crystal, symmetry, system, functional, remark, result
HfZrO4, Pc, "La on Hf's site next to Mg on Hf's site, polar orthorhombic phase, Hf and Zr in alternate (001) planes, charge 0, spin 1/2, about C1 symmetry, nucleus: O with 2 Zr at 2.09 to 2.10 Å, 1 O at 2.15 Å and 1 Hf at 2.58 Å, with the most spin", r²SCAN on HSE06 geometries, "a lower, rearranged state exists", ¹⁷O nuclear quadrupole coupling e²Qq/h -8.86 MHz; ∫(ρ↑ − ρ↓) dV over the atom's Voronoi cell 0.570 electrons
cubic BN, -, "Si replacing B adjacent to Si replacing B, ground-state structure at each charge state q", HSE, the pair may not be bound; not checked against measurements, "relaxation volume (charge state +2, electron reservoir at the VBM) 13.9 Å3; relaxation volume at charge +2, Fermi level at the bottom of the conduction band 15.0 Å3; minimum dE_f/dε over defect orientations for biaxial tensile strain in the (001) plane, q = +2, EF at the VBM -550 meV/%; largest (most positive) strain derivative of the formation energy among defect orientations, (001) biaxial tension, charge state +2, Fermi level at the valence band maximum -545 meV/%; rate of change of the formation energy with uniaxial-stress tensile strain along [110], q = +2, Fermi energy at the valence band edge, lowest value over orientations -277 meV/%; formation energy change per unit tensile strain under [110] uniaxial stress, highest value over orientations, q = +2, EF at the valence band maximum -273 meV/%"
monoclinic ZrO₂, P2₁/c, "Sr replacing Zr, total magnetic moment 2 μB for q = +2 and 1 μB for q = +1, metastable configuration at q = +1", HSE, the same atoms are lower as another defect; from an extrapolated curve; such values missed their lab check, "structural relaxation energy of the q = +2 state from the atomic positions of the q = +1 state 1.16 eV; Huang–Rhys factor on the q = +2 potential energy surface, starting from the q = +1 structure 30"
Co(CH₂CHCH₂)(CO)₃* → Co(CH₂CHCH)(CO)₃* + H* on the Si-terminated CoSi₂(111) surface with 6.1 CH₂CHCH₂/nm² preadsorbed, -, surface cell area 1.49 nm², RPBE//rev-vdW-DF2, "the surface itself rearranges; the reactant is unbound in this method, so this means little", "forward barrier Ea,fwd, referenced to the adsorbed reactant 3.31 eV"
monoclinic HfO₂, -, "Cu in an interstitial position adjacent to Zr replacing Hf, charge 0, spin 1/2, about C1 symmetry, nucleus: Zr with 7 O at 2.10 to 2.32 Å and 1 Cu at 2.55 Å, part of the defect and with the most spin", DD-PBE0 on HSE06 geometries, this charge is never the stable one, ∫(ρ↑ − ρ↓) dV over the atom's Voronoi cell 0.252 electrons
hydroxylated bixbyite Y₂O₃(111) surface with a bridging OH density of 3.1 nm⁻², -, "reaction O-H* + O-Y(C5H5)2* → (O)2Y(C5H5)* + CpH (later ligand exchange; following O-H* + YCp3 → O-Y(C5H5)2* + CpH; the grafted Y is bonded to one O and one OH of the surface), 1.94 nm² surface cell", r²SCAN+rVV10, not checked against measurements, "reaction energy to the separated products 1.60 eV; reaction energy to separated products at the most favorable site found 1.48 eV; reaction energy to the adsorbed products, before desorption 1.68 eV"
CH₃C(CH₂)OH* → CH₃C(CH₂)O* + H* on Pt(111), -, -, harmonic transition-state theory on RPBE//rev-vdW-DF2, -, "200 °C forward rate constant, log10(k/s⁻¹) 5.3; 300 °C forward rate constant, log10(k/s⁻¹) 6.5; 400 °C forward rate constant, log10(k/s⁻¹) 7.4; log10 of the reverse rate coefficient in s⁻¹ per surface site at 300 °C, for unit coverages of the reacting species 5.0; log10 γ at 300 °C, γ = reaction probability per gas-surface collision -8.5"
a Ga vacancy near the interface of pseudomorphic In0.5Ga0.5As on InP(001), -, "8.1 Å into the In0.5Ga0.5As from interface 1, at a site bonded to 4 As", HSE, one site in one model; the defect moves or rebonds away from this site, "net spin magnetic moment in charge state 0 1 μB; closest As–As distance across the vacancy at charge 0 2.49 Å; largest atomic Hirshfeld spin population, on Ga, charge state 0 0.34 μB"
"dangling bond on a silicon atom with two Si and one O nearest neighbors, in the vicinity of the HfSiO₄/Si(001) interface", -, "0.7 Å into the Si from interface 1, the upper (001) face of Si against HfSiO4, total charge 0, reaction: Si-H + HCl → Si-Cl + H2", RPBE, one path at one site in one model; not checked against measurements, forward energy barrier 0.58 eV
bilayer of α-In2Se3-type In2Te3 (fourfold side down) sliding from AbBcA BcCaB to AbBcA CaAbC stacking, -, "bottom-up stacking notation, uppercase anions", LDA, "not checked against measurements; rough, as the gap is nearly or fully closed; a layer's own planes slip at some shifts, so it may keep its form only by symmetry; a change to the β form may be easier than sliding", sliding barrier (out of AbBcA BcCaB stacking) 49.23 meV per unit cell; sliding barrier per area (out of AbBcA BcCaB stacking) 3.126 meV/Å²; sliding barrier (out of AbBcA CaAbC stacking) 22.12 meV per unit cell
alpha-Al2O3, R-3c, "Ge on Al's site next to Y on Al's site, charge 0, spin 1/2, about C3 symmetry, nucleus: Y with 6 O at 2.07 to 2.27 Å, part of the defect, 2.98 Å from the atom with the most spin", HSE, this charge is never the stable one, ∫(ρ↑ − ρ↓) dV over the atom's Voronoi cell -0.001 electrons; PAW-sphere p spin population of the atom -0.001 electrons; Nd↑ − Nd↓ in the atom's PAW sphere -0.002 electrons
interstitial oxygen in low-density amorphous InGaZnO₄ (4.75 g/cm³), -, "EF − E_CBM = 0, Δμ = 0 with respect to ½O₂", r²SCAN, "a learned potential made the glass; not checked against measurements, and a related check on crystals missed", "σ(E_f) over sites, q = -2 0.32 eV"